Simulation summary

PBE0-D3(BJ) gives gaseous AlH2Cl an Al–Cl distance, centre to ligand of 2.097 angstrom, an Al–H distance, centre to ligand of 1.574 angstrom, an IAO atomic charge at the Al center of 0.85 e and a Q_Bader(Al), central atom of 2.27 e.
transition-state theory on r²SCAN+rVV10 predicts that the reaction [C3H7O]* + Mo(CO)6 → [C3H7O]Mo(CO)5* + CO at a full inhibitor layer of isopropanol (bound by iPrOH + OH* → C3H7O* + H2O; 3.6 per nm²), less one molecule per cell, on amorphous Al₂O₃ surface bearing 7.2 OH groups per nm² (cell footprint 1.11 nm², gas pressure set to 10 Pa) (remark: not checked against measurements; one patch of a glass that a learned potential made; the slab has a lower form; with estimated vibrations) has an Arrhenius activation energy E_a with the adsorbed state as initial state, T = 250 °C of 1.38 eV, a log10 of the prefactor of the reaction from the adsorbed state in s⁻¹ at 250 °C of 12.4, a log10 of the rate constant from the adsorbed state in s⁻¹ at 250 °C of -0.9, a log10 of the reverse rate constant in s⁻¹ at 250 °C of 8.9 and a log10 of the reactive uptake coefficient at 250 °C of -11.7.
rev-vdW-DF2//r²SCAN+rVV10 gives bare m-HfO₂(1̄11) with adsorbed C₂H₄ (molecular adsorption, coverage 0.76 nm⁻²) an electronic adsorption energy ΔE_ads, exothermic negative of -0.53 eV.
B3LYP-D4/C-PCM with no outer waters predicts that aqueous CHO2⁻ (singlet; ligand, in any protonation state: formate) has a highest harmonic vibrational frequency of 2877 cm^-1.
rev-vdW-DF2//r²SCAN+rVV10 predicts that the etch step H(g) → H (on its neighbour Ge), with the surface's Ge-Ge parted (the first reaction of H• near the Ge-Ge back bond of (*Ge)2(*GeCl)GeCl) on mono-Cl-terminated Ge(100)-(2×1) (one Cl bonded to each dimer atom) (A = 1.28 nm² per surface cell) (remark: r2SCAN+rVV10 missed its lab check on barriers; a lower path may exist; another bond may react more easily; semilocal DFT tends to lower or remove radicals' barriers; the saddle may be that of another motion) has an intrinsic activation energy (relative to the adsorbed reactant) of 0.01 eV, a saddle-point energy relative to the separated reactants of -0.06 eV, a backward reaction barrier of 1.16 eV and an overall activation energy, taken as the largest climb from any state to a later one of 0.01 eV.
r²SCAN+rVV10 predicts that initially bare monoclinic ZrO2(-111), after replacing 10.5 O per nm² by S (1.33 nm² cell) (remark: a rebuilt layer, which a real surface needn't reach) has a no. of broken back bonds (whole cell) of 4.
LDA predicts that polar o-ZrO₂ with 3.12% of the cations replaced by Ca and 1.56% of the O sites left vacant as compensation ((001) film, +1% biaxial strain, Zr₃₁CaO₆₃ SQS cell, homogeneous polarization switching via Pbcm with O crossing the cation planes) (remark: not checked against measurements) has a transition-state energy for polarization switching, relative to the initial polar state of 132.4 meV per formula unit, an energy of the switched state relative to the initial state, with the dopant sites unchanged of -0.1 meV per formula unit and a switched charge density along c divided by two (P_s) of 65.5 μC/cm².
ωB97X-D3(BJ) gives the gas-phase reaction CoCp(CO)2 + SiH(NH2)3 → CoH(CO)2 + Si(NH2)3(cyclo[CHCHCHCHCH]) (second reactant: a molecular model of a hydride on nitride; surface modeled: silicon nitride) a length of the newly formed Co–H bond in the first product of 1.58 angstrom, a Mayer bond order (MBO) of the newly formed Co–H bond in the first product of 0.88, a net atomic charge of Co in the first product by Hirshfeld partitioning of 0.10 e, a d(Si–C) of the new bond in the second product of 1.91 angstrom, a Mayer's bond order for the new silicon-carbon bond in the second-listed product of 0.92 and a Hirshfeld charge on Si in the second product of 0.45 e.
r2SCAN gives the Si-terminated fluorite NiSi₂(111)/O/Si-terminated fluorite NiSi₂(111) junction with 8 O atoms/nm² (stack order from bottom to top, close-packed directions parallel, twin-related electrodes) (remark: an idealized interface) a σ_Bader(O) of -13.5 e/nm².
ωB97M-V//ωB97X-D3(BJ) gives the gas-phase dissociative ionization e⁻ + C6H5F → C6H4F (SMILES Fc1[c]cccc1) + H⁺ + 2 e⁻ (parent molecule: fluorobenzene) a 0 K thermochemical limit for the reaction of 18.40 eV.
PBE0-D3(BJ) gives the gas-phase reaction SnMe3(CH2SiMe3) → SnMe3 + CH2SiMe3 a d_reactant(Sn-C), leaving ligand of 2.155 angstrom, a total Wiberg-Mayer bond order to the leaving ligand of 0.85, a relaxed force constant of the breaking bond of 202 N/m, a Bader charge of the leaving ligand in the reactant of -0.40 e and a bond snapping energy (electronic, unrelaxed fragments) of 336 kJ/mol.
a collision-limit estimate on r²SCAN-D4//PBE0-D3(BJ) predicts that the gas-phase reaction GaF2(OH) → GaF2 + OH (remark: not checked against measurements) has a log10 of the upper limit to the high-pressure-limit rate constant (s⁻¹) at 200 °C of -26.2, a log10 of the upper limit to the high-pressure-limit rate constant (s⁻¹) at 300 °C of -18.5 and a log10 of the upper limit to the high-pressure-limit rate constant (s⁻¹) at 400 °C of -13.2.